Simulation summary

the (211) BaCd12Mg3Te16 surface [I-43m] was studied in r2SCAN, where its surface energy per unit area equals 0.39 J m⁻².

α-Dy2S3 was studied in HSE06 (remark: 4f levels left out), where its calculated energy band gap equals 1.30 eV. Experimentally, it has a band gap of 1.77 eV (orthorhombic).